Q: What does DFT-HSE06 give for the H-decorated V_N near the interface between SiO2 and the polar GaN surfaces (in the GaN, 3.9 Å away from interface 1 with SiO2, gallium face (0001)) (remark: one site in one model; not checked against measurements)?
A: The ΔE_b (positive if bound) with respect to H_i 4.8 Å deep in the GaN, E_F = E_CBM(GaN) is 1.64 eV.